crystal & space group & functional & quadrupole coupling constant C$_{Q}$ of ⁷Li [MHz] \\
\hline
cubic Li$_{6}$NBr$_{3}$ & Fm$\bar{3}$m & r²SCAN+rVV10 & 0.437 \\